Computed values

When a Zn atom (neighbours O at 1.97, 1.99 and 2.07 Å; H at 1.63 Å; nearest metal Zn at 2.91 Å; 1.63 Å from the defect) at an O vacancy holding two H (charge +2; as one H on metal and a hydroxyl; the missing O was bonded to 2 In and 2 Zn; nearest metals Zn at 1.7 Å, Zn at 1.9 Å, In at 2.9 Å, In at 3.4 Å and Ga at 3.5 Å) in melt-quenched amorphous InGaZnO4 (quench rate 270 K/ps) is calculated with HSE06 on r2SCAN geometries (remark: such values missed their lab check; a learned potential made the glass; includes a lasting rearrangement of the glass), the ⁶⁷Zn quadrupolar coupling constant C_Q is -19.1 MHz and the asymmetry ηQ of the quadrupole coupling tensor is 0.81.